Computed values

Calculations on gaseous NbOF3 (name: trifluorooxoniobium) with B2GP-PLYP-D3(BJ)//ωB97X-D3(BJ) (remark: not checked against measurements) yield a vertical ionization energy of 13.43 eV, an adiabatic ionization energy of 12.41 eV, a vertical electron affinity of -0.12 eV, an adiabatic electron affinity of 1.03 eV and an anion vertical detachment energy of 1.95 eV.
Calculations on gaseous Al(OiPr) (name: isopropoxoaluminium) with r²SCAN-D4//ωB97X-D3(BJ) (remark: not checked against measurements) yield a vertical ionization energy of 8.45 eV and an adiabatic ionization energy of 8.31 eV.
With RPA@PBEsol//r²SCAN+rVV10, we obtain for InMe3 adsorbed on bare Mo(110) (coverage 0.89 per nm², intact) (remark: not checked against measurements; partly dissociated, with a bond stretched by over 18%; at best metastable, as a reacted form is lower in r2SCAN+rVV10) an adsorption energy (negative if bound) of -1.65 eV.
With HSE06-D3(BJ)//r²SCAN+rVV10, we obtain for the reaction SiH2I2(g) → SiH2I* + I* (dissociative adsorption) at the two atoms of one dimer (bare Ge and bare Ge) on 2×1-reconstructed Ge(001), otherwise H-terminated (2.56 nm² cell) (remark: not checked against measurements) an adsorption energy before reaction (negative if bound) of -0.92 eV and a reaction energy (from the separated reactants to the product) of -2.45 eV.
With RPBE//rev-vdW-DF2, we obtain for the Langmuir–Hinshelwood step cyclo[C(O)CH₂CH₂CHCHCH₂CH₂CH](a) + O(a) → cyclo[C(O)CH₂CHCHCHCH₂CH₂CH](a) + OH(a) over Cu(111) an activation barrier from the separately adsorbed reactants of 0.72 eV.
With r²SCAN-D4//ωB97X-D3(BJ), we obtain for electron-impact ion-pair formation from gas-phase SnBr₂ giving SnBr⁺ and Br⁻ (remark: not checked against measurements) a thermochemical threshold energy at 0 K of 7.25 eV.
With transition-state theory on HSE06-D3(BJ)//r²SCAN+rVV10, we obtain for the reaction [C4H10O3P]H* + Hf(NMe2)4 → [C4H10O3P]Hf(NMe2)3* + HNMe2 (Hf(NMe2)4 = tetrakis(dimethylamido)hafnium) at a full inhibitor layer of butylphosphonic acid (bound by BuPO3H2 + OH* → PC4H10O3* + H2O; 4.5 per nm²) on hydroxylated ZrO₂(1̄11) in the monoclinic phase, with 4.5 bridging OH/nm² (1.33 nm² cell, gas at 10 Pa) (remark: not checked against measurements; a product has no bond to the surface, and might desorb; an unconfirmed saddle; other bonds change too; the reference layer relaxed to a lower form; with estimated vibrations) a log10 of the reverse rate constant in s⁻¹ (250 °C) of 1.2.
With r2SCAN meta-GGA, we obtain for an O atom (bonded to 1 In and 3 Zn; 3.58 Å from the defect) at interstitial H (charge +1; as a hydroxyl; nearest metals Zn at 2.5 Å, Zn at 2.6 Å, In at 2.6 Å, In at 2.6 Å and Zn at 2.8 Å) in amorphous InZnO_x (In/Zn = 1/2) (remark: not checked against measurements; a learned potential made the glass; without the cell's charged background, about 0.2 eV higher per unit of positive charge; with the core hole its sign may differ) an initial-state O 1s binding-energy shift (relative to its element's mean in the defect-free film) of 0.11 eV and an initial-state O 1s binding-energy shift (relative to the same atom without the defect) of 0.02 eV.
With r²SCAN+rVV10, we obtain for HfO₂:Ca (Pca2₁, 3.12% cation-site substitution, 1.56% of O sites vacant for charge balance) ((001) film at -1% biaxial strain, one quasi-random Hf31CaO63 cell, lowest unconstrained path found for polarization reversal in 32 formula units) a volume per cation site (at the transition state) of 32.97 Å³ and a calculated band gap (at the transition state) of 4.16 eV.
Calculations on the model's only O atom bonded to one Al and one W in the amorphous Al2O3 in a stack of amorphous Al₂O₃ layer contacted on both sides by W(110) with PBEsol on r²SCAN geometries (remark: atoms' shifts narrowly missed their lab check; one small model of the interface; the stack has a lower, rebuilt form; the shift's zero is unsure by a few tenths of an eV) yield an initial-state O 1s binding-energy shift (relative to the mean line 3 to 5.5 Å from the metal in the amorphous Al2O3) of 0.18 eV.
With LDA on r²SCAN+rVV10 geometries, we obtain for In in place of Al at the 180° domain wall on (10-10) in wurtzite AlN (the zigzag inversion boundary IDB*, charge 0, one defect per 185 Å² of wall) (remark: not checked against measurements) a binding energy to the wall (positive if they attract) of 0.005 eV and a size of its energy difference between the two domains of 0.000 eV.
With rev-vdW-DF2//r²SCAN+rVV10, we obtain for CH4 adsorbed on diamond(100)-(2×1), with one H on each dimer atom (coverage 0.99 per nm², intact) (remark: not checked against measurements) an adsorption energy (negative if bound) of -0.10 eV.